crystal & case & method & remark & change in transition-state energy from the clean surface, with both energies relative to the gas [eV] \\
\hline
the reaction Mo(CH2CHCH2)Cp(CO)2* → MoCp(CO)2* + CH2CHCH2* on Mo(321) precovered with 1.8 CH2CHCH2 per nm² & 1.67 nm² cell & optB88-vdW//rev-vdW-DF2 & the same calculation in rev-vdW-DF2 missed its lab check on clean surfaces' barriers; the barrier may be far too high, as the path may not begin at the reactant's lowest pose; the layer rearranges into a higher form than its reference, and a lower one may exist; the search may have missed a lower arrangement of the layer; the clean surface was searched harder than the layer; the saddle is mainly another motion than the bond's breaking; the clean surface's value is doubtful; it binds differently on the clean surface & 0.90 \\
elementary step CH$_3$CH$_2$OH* → CH$_3$CH$_2$O* + H* on CH$_3$-covered Ru(0001) with 5.9 preadsorbed CH$_3$ per nm² & 1.02 nm² surface supercell & rev-vdW-DF2 & this method missed its lab check on clean surfaces' barriers; it binds differently on the clean surface & 0.32 \\
elementary step RhF$_6$* → RhF$_5$* + F* on NH-covered Rh(111) with 6.0 preadsorbed NH per nm² & 1.01 nm² surface supercell & RPBE//rev-vdW-DF2 & the layer rearranges into a higher form than its reference, and a lower one may exist; it binds differently on the clean surface & -0.24 \\
the reaction NiCl2* + H* → NiCl* + HCl* on Si-terminated NiSi2(111) precovered with 7.8 H per nm² & 1.15 nm² cell & rev-vdW-DF2 & this method missed its lab check on clean surfaces' barriers; the layer rearranges into a higher form than its reference, and a lower one may exist & 0.51 \\
H$_2$* → 2 H* on Al/Ir-terminated IrAl(110) with 11.7 H atoms per nm² preadsorbed & 1.02 nm² surface supercell & RPBE//rev-vdW-DF2 & the clean surface's value is doubtful; it binds differently on the clean surface & 0.96 \\
Si$_2$Cl$_6$(ad) → 2 SiCl$_3$(ad) on Si-terminated NbSi$_2$(10$\bar{1}$2), precovered with 13.7 Si per nm² & 1.53 nm² surface supercell & rev-vdW-DF2 & this method missed its lab check on clean surfaces' barriers; the layer has a lower arrangement that the search missed; the clean surface's value is doubtful; DFT didn't follow the whole path; it binds differently on the clean surface & 0.25 \\
reaction AlH(CH$_3$)$_2$* → Al(CH$_3$)$_2$* + H* on Al-terminated RuAl(100) precovered with 2.5 (EtCp) per nm² & 1.61 nm² surface supercell & r2SCAN+rVV10//rev-vdW-DF2 & the same calculation in rev-vdW-DF2 missed its lab check on clean surfaces' barriers; the layer rearranges into a higher form than its reference, and a lower one may exist; the search may have missed a lower arrangement of the layer; the clean surface's cell may differ in width & 1.03 \\
MoO$_2$Br$_2$* → MoO$_2$Br* + Br* over Si-terminated tetragonal MoSi$_2$(112) in the presence of 4.0 N(CH$_3$)$_2$ per nm² & 1.24 nm² surface supercell & RPBE//rev-vdW-DF2 & the saddle has no imaginary mode on a rigid slab; the surface itself rearranges & 1.79 \\
surface reaction AlCl3(ads) → AlCl2(ads) + Cl(ads) on Al/Rh-terminated RhAl(110) initially covered with 11.9 F adatoms per nm² & 1.01 nm² cell & optB88-vdW//rev-vdW-DF2 & the same calculation in rev-vdW-DF2 missed its lab check on clean surfaces' barriers; the surface itself rearranges; counts from the reactant's rearranged layer; may include a further rebuilding of the surface; it binds differently on the clean surface & 0.21 \\
surface reaction H$_2$(ads) → 2 H(ads) on Ir(211) with 2.2 preadsorbed EtCp ligands per nm² & 1.82 nm² surface supercell & RPBE//rev-vdW-DF2 & the saddle is mainly another motion than the bond's breaking; the clean surface's cell may differ in width; the clean surface's value is doubtful & 0.02 \\
reaction Ni(dmap)* → Ni* + dmap* on Ni/Si-terminated NiSi(111) precovered with 10.4 O per nm² & 1.16 nm² cell, dmap: 1-dimethylamino-2-propoxide & optB88-vdW//rev-vdW-DF2 & the same calculation in rev-vdW-DF2 missed its lab check on clean surfaces' barriers; the layer has a lower arrangement that the search missed; the surface itself rearranges; the layer rearranges into a lower form than its reference; the search may have missed a lower arrangement of the layer; may include a further rebuilding of the surface; the clean surface was searched harder than the layer; only an estimate, as no saddle converged & -0.69 \\
reaction AlH3(N(CH3)3)* → AlH2(N(CH3)3)* + H* on Al/Ni-terminated NiAl(110) precovered with 1.2 iPr-amd per nm² & 1.64 nm² cell, iPr-amd: N,N'-diisopropylacetamidinate & r2SCAN+rVV10//rev-vdW-DF2 & the same calculation in rev-vdW-DF2 missed its lab check on clean surfaces' barriers; the clean surface's cell may differ in width & 0.45 \\
SiH$_3$N(CH$_3$)$_2$* → SiH$_2$N(CH$_3$)$_2$* + H* over Si-terminated tetragonal WSi$_2$(112) in the presence of 4.8 CH$_3$ per nm² & 1.24 nm² surface supercell & RPBE//rev-vdW-DF2 & the surface itself rearranges; it binds differently on the clean surface & 2.39 \\
*Co(CO)$_3$(NO) decomposition to *Co(CO)$_3$ + *NO over the Si-terminated (111) facet of CoSi$_2$ already covered by 8.1 Cl adatoms per nm² & 1.12 nm² surface supercell & optB88-vdW//rev-vdW-DF2 & the same calculation in rev-vdW-DF2 missed its lab check on clean surfaces' barriers; the surface itself rearranges; the clean surface's value is doubtful; only an estimate, as no saddle converged & 2.01 \\
SiH$_4$* + F* → SiH$_3$* + HF* step on Si-terminated Mo$_3$Si(110) bearing a F precoverage of 17.7 atoms per nm² & 1.35 nm² surface supercell & RPBE//rev-vdW-DF2 & the surface itself rearranges; the layer rearranges into a higher form than its reference, and a lower one may exist; only an estimate, as no saddle converged; it binds differently on the clean surface & 3.39 \\
reaction Ti(CH3)Cl3* + Al* → Ti(CH3)Cl2* + AlCl* on Al-terminated γ-TiAl(110) precovered with 17.5 Al per nm² & 1.37 nm² surface supercell & r2SCAN+rVV10//rev-vdW-DF2 & the same calculation in rev-vdW-DF2 missed its lab check on clean surfaces' barriers; the energy of spin polarization is rev-vdW-DF2's; only an estimate, as no saddle converged; the slab's lower magnetic state isn't used; it binds differently on the clean surface; the top lies below the separated reactants or products & 1.58 \\
the reaction Pt(CH3)2(CO)2* → Pt(CH3)(CO)2* + CH3* on Si-terminated PtSi(011) (axes b < a < c) precovered with 5.7 Cl per nm² & 1.58 nm² cell & rev-vdW-DF2 & this method missed its lab check on clean surfaces' barriers; it binds differently on the clean surface & 2.48 \\
SiH$_3$N(CH$_3$)$_2$(ad) → N(CH$_3$)$_2$(ad) + SiH$_3$(ad) on RhSi(011) (MnP prototype, axis lengths b < a < c, Si-terminated) with Si precoverage 12.6 nm⁻² & 1.58 nm² surface supercell & RPBE//rev-vdW-DF2 & the surface itself rearranges; the search may have missed a lower arrangement of the layer; DFT didn't follow the whole path; it binds differently on the clean surface & 0.67 \\
surface reaction SiCl$_4$(ads) → SiCl$_3$(ads) + Cl(ads) on Co/Si-terminated CoSi(100) with 13.7 Si adatoms per nm² & 1.17 nm² surface supercell & r2SCAN+rVV10//rev-vdW-DF2 & the same calculation in rev-vdW-DF2 missed its lab check on clean surfaces' barriers; the saddle is mainly another motion than the bond's breaking; the slab's lower magnetic state isn't used; it binds differently on the clean surface & 0.35 \\